Computed values

Q: What does transition-state theory on r²SCAN+rVV10 give for the reaction AlMe2(OiPr) → AlMe(OiPr)* + Me* (AlMe2(OiPr) = isopropoxodimethylaluminium) at a full inhibitor layer of acetylacetone (enol) (bound by Hacac → C5H7O2* + ½ H2; 2.7 per nm²) on bare (111) face of copper (1.48 nm² surface unit cell, gas-phase pressure of 10 Pa) (remark: not checked against measurements; from a constrained structure, not a true saddle; the inhibitors move aside, over an unknown barrier; the top may be a constrained point on the way into the layer; with estimated vibrations)?
A: The log10 of the attempt frequency for reaction from the adsorbed state in s⁻¹ at 250 °C is 13.1 and the log10 of the surface reaction rate constant relative to the adsorbed state, k in s⁻¹, T = 250 °C is 0.8.

Q: What does RPBE on rescaled r²SCAN geometries give for an oxygen interstitial defect (O_i) in molybdenum (Im-3m, No. 229) (most stable position, O coordination: 6 Mo, O source: O2(g)) (remark: the same calculation in r2SCAN missed its lab check on heats of solution)?
A: The E_sol (no ZPE) is 0.30 eV and the solution energy including r2SCAN zero-point energy is 0.31 eV.